compound; system; functional; remark; Co-N distance in the transition state (breaking bond) [Å]; magnitude of the transition state's imaginary frequency (rigid slab) [cm-1]; net Bader charge on the adsorbate in the transition state [e]; zero-point correction to the forward barrier [eV]
reaction Co(CH3CH(CH2)NC(CH3)NCH(CH3)CH3)(iPr-amd)* → Co(iPr-amd)* + CH3CH(CH2)NC(CH3)NCH(CH3)CH3* on Al/Co-terminated CoAl(110); iPr-amd: N,N'-diisopropylacetamidinate; rev-vdW-DF2; the program warned about an electronic state; 2.42; 110; -2.24; -0.03
reaction Co(tmeda)* → Co* + tmeda* on Si-terminated CoSi2(111) precovered with 16.1 Si per nm²; 1.12 nm² cell, tmeda: tetramethylethylenediamine; rev-vdW-DF2; -; 3.14; 58; -0.58; -0.10
the reaction Co(CH3CH(CH2)NC(CH3)NCH(CH3)CH3)* → Co* + CH3CH(CH2)NC(CH3)NCH(CH3)CH3* on Co/Si-terminated CoSi(100); -; rev-vdW-DF2; DFT didn't follow the whole path; 2.20; 11; -1.09; 0.01